Computed values

SrGaAl2As [P3m1], (11-20)-oriented surface, 6.4 Å thin film by r²SCAN => work function 3.76 eV
TiSnSe4 [C2/m], atomically thin sheet, 1L by GGA-PBEsol => work function 5.69 eV
AlB2-type vanadium diboride, (11-20)-oriented surface, 6.0 Å thin film by GGA-PBE => work function 5.32 eV; vs experimental value: VB2 (P6/mmm): work function 3.88 eV
antimony arsenide [R3m], (11-20)-oriented surface, 4.0 Å thin film by AM05 => work function 4.28 eV
ordered Si2.5Ge1.5C [I-4m2], (100)-oriented surface, 7.1 Å thin film by GGA-PBE => work function 4.56 eV
ordered W0.6Mo0.4 [C2/m], (110)-oriented surface, 4.2 Å thin film by GGA-PBEsol => work function 4.36 eV
Heusler MnCo2Sb [Fm-3m], (110)-oriented surface, 8.4 Å thin film by GGA-PBEsol => work function 4.60 eV
AlCu [P-6m2], (11-20) surface, 5.6 Å film by GGA-PBE => work function 4.03 eV
Hf3S5Se, arsenic at the sulfur position (AsS) (site 1 of 2) in a sheet, dopant: As, 20% by LDA (remark: doubtful) => work function 6.38 eV
W2MoSi6 [Fmmm], (001)-oriented surface, 20.4 Å thin film by GGA-PBEsol => work function 4.37 eV
TiNbGe2Si2 [C2], (100)-oriented surface, 6.4 Å thin film by GGA-PBEsol => work function 4.29 eV
Hg3Li [P63/mmc], (0001) surface, 4.8 Å film by GGA-PBE => work function 3.73 eV
HfNbCN [P-6m2], (11-20) surface, 5.6 Å film by GGA-PBE => work function 2.86 eV
TiTaNbC3 [P3m1], (11-20)-oriented surface, 9.3 Å thin film by GGA-PBE => work function 3.83 eV
hexagonal iron monogermanide, (10-10)-oriented surface, 5.7 Å thin film by GGA-PBE => work function 4.44 eV
L10 PdHg, (110)-oriented surface, 8.5 Å thin film by GGA-PBE => work function 4.42 eV
TiPtSi2 [Pmn21], (100) surface, 8.1 Å film by GGA-PBEsol => work function 4.46 eV
PtCuAl4 [P4/mmm], (101)-oriented surface, 10.1 Å thin film by LDA => work function 4.27 eV
Sn4Ge3 [C2/m], (001) surface, 6.2 Å film by GGA-PBE => work function 4.06 eV
Nb2C [P-3m1], (10-10) surface, 10.9 Å film by GGA-PBEsol => work function 3.24 eV
Pb3C2Ge [P3m1], (11-20)-oriented surface, 3.9 Å thin film by GGA-PBEsol (remark: doubtful) => work function 4.31 eV
fcc cobalt metal, (111)-oriented surface, 10.2 Å thin film by optB88-vdW => work function 4.99 eV; vs experimental value: Co (fcc, Fm-3m): work function 5 eV
Ga3SbS4 [I4/mmm], (100)-oriented surface, 8.2 Å thin film by LDA => work function 4.53 eV
Mo2CoNi [Pmmm], (110)-oriented surface, 6.5 Å thin film by LDA => work function 5.38 eV